Simulation summary

Crystal; Symmetry; Method; Magnetic moment [μB/atom]
RbTe8V5; C2/m; r2SCAN+rVV10; 0.7
BiMn3(BO3)4; C2; r2SCAN+U; 0.2
B4Nb3Ti3; Amm2; DFT (r2SCAN); 0.1
MnS6Sb2Tl2; C2/m; r2SCAN+rVV10; 0.3